Calculated properties

Calculations on the LaZnGe (10-14) surface in P6_3/mmc, no. 194 with r²SCAN yield a surface energy of 0.99 J/m2.
Calculations on Ta2Fe3Ga in P6_3/mmc, no. 194 with r²SCAN yield a largest atomic moment of 2.23 μB, a magnetisation of 0.00 T, a size of the spin polarisation at Fermi level of 0.00 % and a lead of parallel spins over the best other order of -21 meV per magnetic atom.
Calculations on ordered Mg0.125Zn0.875O in Cm, no. 8 with r²SCAN yield a density of 5.36 g/cm³, an energy above competing phases of 12 meV/atom and a cohesive energy of 3.96 eV/atom.
With r²SCAN, we obtain for Ta6OsPt in Pm-3, no. 200 an energy of formation of -0.44 eV/atom.
With r²SCAN, we obtain for LaPd3Se4 in Pm-3n a volume of 22.2 Å³/atom.
With r2SCAN+rVV10, we obtain for Cd5OS4 in I-4m2, no. 119 a volume of 22.8 Å³/atom.
With r²SCAN, we obtain for the neutral V_O defect in ZnPdPt2O6 in Cmmm, no. 65 a change of the net moment by a vacancy of 0.00 μB.
Calculations on Rb2S2 in P-62m, no. 189 with r2SCAN+rVV10 yield a density of 2.88 g/cm³, an energy above competing phases of -33 meV/atom and a cohesive energy of 3.06 eV/atom. Experimentally, Rb2S2 (phase not stated) has a density of 2.79 g/cm³.
Calculations on ZnBe2S3 in Cmc21 with r2SCAN+rVV10 yield a net moment of 0.00 μB/atom.
With r²SCAN, we obtain for the (100) surface of BePbP2 in I-42d a surface energy of 0.69 J/m2.
With the study of adsorption in HSE06 (starting from r2SCAN+rVV10's structures), we obtain for the chalcopyrite ZnGeAs2 (110) surface an adsorption energy of O by HSE06 of 1.14 eV, an adsorption energy of S by HSE06 of 0.05 eV and an adsorption energy of O less that of S by HSE06 of 1.09 eV.
Calculations on the Tm3N2 (10-13) surface in P-3m1, no. 164 with r2SCAN+D4 yield a surface energy of 1.43 J/m2.